AgAuO4Sr2 (space group C2/m, No. 12) | r2SCAN+SOC | relaxation-time-normalized electrical conductivity of the undoped crystal at 900 K: 0.00049 ×10¹⁸ per Ω m s
Ag2HgS4Si (space group I-42m, No. 121) | HSE06+SOC | relaxation-time-normalized electrical conductivity of the undoped crystal at 900 K: 0.00060 ×10¹⁸ per Ω m s